DFT results

* amorphous SiO2 surface with an OH density of 4.1 nm⁻², reaction Mo(CO)6 → Mo(CO)5* + CO at a full inhibitor layer of 1,2,4-triazole (bound by triazole + OH* → C2H2N3* + H2O; 3.4 per nm²), less one molecule per cell,, 1.45 nm² cell, gas at 10 Pa: transition-state theory on r2SCAN+rVV10 (remark: not checked against measurements; one patch of a glass that a learned potential made; the slab has a lower form; with estimated vibrations) log10 of the net rate per site in s⁻¹, ignoring competing reactions (150 °C) -14.1, log10 of the net rate per site in s⁻¹, ignoring competing reactions (250 °C) -11.5, log10 of the net rate per site in s⁻¹, ignoring competing reactions (350 °C) -9.7